Calculated properties

r²SCAN predicts that the (010) surface of BaPd2Al5 (Immm) (18.3 Å film) has an electronic DOS in a window of about ±0.2 eV centered on the Fermi energy of 0.359 states/eV per atom.
HSE12 gives a (10-10)-oriented hexagonal Cu3LaGe2 surface (P6_3/mmc) (10.6 Å thick) an electronic DOS in a window of about ±0.2 eV centered on the Fermi energy of 0.374 states/eV per atom.
r²SCAN predicts that a (010)-oriented monoclinic Ta4CN surface (C2/m) (9.3 Å thick) has an electronic DOS in a window of about ±0.2 eV centered on the Fermi energy of 0.549 states/eV per atom.
r²SCAN predicts that a (100)-oriented tetragonal BiTi2 surface (I4/mmm) (6.1 Å thick) has an electronic DOS in a window of about ±0.2 eV centered on the Fermi energy of 1.440 states/eV per atom.
MS-PBEl predicts that a (010)-oriented orthorhombic Sc3SiSe2 surface (Immm) (10.8 Å thick) has an electronic DOS in a window of about ±0.2 eV centered on the Fermi energy of 0.281 states/eV per atom.
HSE gives a (11-20) film of ZnAgHf (approx. thickness 9 Å, In instead of the outermost Ag) an electronic DOS in a window of about ±0.2 eV centered on the Fermi energy of 0.415 states/eV per atom.
HSE predicts that the (10-10) surface of Ru2RhAl3 (P-3m1) (14.6 Å film) has an electronic DOS in a window of about ±0.2 eV centered on the Fermi energy of 0.310 states/eV per atom.
GGA-PBEsol gives a (10-10)-oriented trigonal Ag3Rh2Mg4 surface (P-3m1) (7.7 Å thick) an electronic DOS in a window of about ±0.2 eV centered on the Fermi energy of 0.441 states/eV per atom.
r2SCAN+SOC gives orthorhombic Y2Ge3 (Immm) an electronic DOS in a window of about ±0.2 eV centered on the Fermi energy of 0.335 states/eV per atom.
HSE predicts that the (110) surface of Nb3Ag2 (I4/mmm) (4.7 Å film) has an electronic DOS in a window of about ±0.2 eV centered on the Fermi energy of 0.648 states/eV per atom.
r2SCAN+D3(BJ) gives tetragonal Zr2HfCN2 (I4/mmm) an electronic DOS in a window of about ±0.2 eV centered on the Fermi energy of 0.250 states/eV per atom.
GGA-PBEsol predicts that a (001)-oriented orthorhombic ZnZr2C surface (Cmcm) (4.5 Å thick) has an electronic DOS in a window of about ±0.2 eV centered on the Fermi energy of 0.726 states/eV per atom.